formula & case & theory & remark & result \\
\hline
N$_{2}$O* dissociation to NO* + N* on CH$_{2}$CHCH$_{2}$/Ir(111) with 2.9 CH$_{2}$CHCH$_{2}$ species/nm² & slab area 1.03 × 10⁻¹⁴ cm² per cell & harmonic transition-state theory on r2SCAN+rVV10//rev-vdW-DF2 & the same calculation in rev-vdW-DF2 missed its lab check on clean surfaces' barriers; the barrier may be far too high, as the path may not begin at the reactant's lowest pose & log10 k$_{fwd}$ (s⁻¹) at 200 °C 4.7; log10 k$_{fwd}$ (s⁻¹) at 300 °C 6.1; log10 k$_{fwd}$ (s⁻¹) at 400 °C 7.1; 300 °C reverse rate constant per site at unit coverages, log10(k/s⁻¹) -4.0; log10(reaction probability per collision from the gas) at 300 °C, site blocking by the layer ignored -0.2 \\
reaction MoCp(NO)* → Mo(NO)* + (Cp)* on Mo(111) & - & harmonic transition-state theory on RPBE//rev-vdW-DF2 & - & log10 k$_{fwd}$ (s⁻¹) at 200 °C 6.1; log10 k$_{fwd}$ (s⁻¹) at 300 °C 7.2; log10 k$_{fwd}$ (s⁻¹) at 400 °C 8.0 \\
the reaction Rh(C2H4)2(Cp)* → Rh(C2H4)2* + (Cp)* on Rh(211) precovered with 7.9 O per nm² & 1.78 nm² cell & harmonic transition-state theory on RPBE//rev-vdW-DF2 & the layer rearranges into a higher form than its reference, and a lower one may exist; an adsorbate's ring lies on the surface, and has nearly left its metal; an adsorbed state may be short-lived; only an estimate, as no saddle converged; may be too fast, as any rise to the separated fragments isn't counted; the reactant is unbound in this method, so this means little & log10 k$_{fwd}$ (s⁻¹) at 200 °C 11.3; log10 k$_{fwd}$ (s⁻¹) at 300 °C 11.7; log10 k$_{fwd}$ (s⁻¹) at 400 °C 12.1 \\
CH$_{3}$CH(CH$_{3}$)OH* dissociation to CH$_{3}$CH(CH$_{3}$)O* + H* on CH$_{2}$CHCH$_{2}$/Ru(0001) with 2.9 CH$_{2}$CHCH$_{2}$ species/nm² & slab area 1.02 × 10⁻¹⁴ cm² per cell & harmonic transition-state theory on optB88-vdW//rev-vdW-DF2 & the same calculation in rev-vdW-DF2 missed its lab check on clean surfaces' barriers; may be too fast, as any rise to the separated fragments isn't counted & log10 k$_{fwd}$ (s⁻¹) at 200 °C 9.4; log10 k$_{fwd}$ (s⁻¹) at 300 °C 10.0; log10 k$_{fwd}$ (s⁻¹) at 400 °C 10.4 \\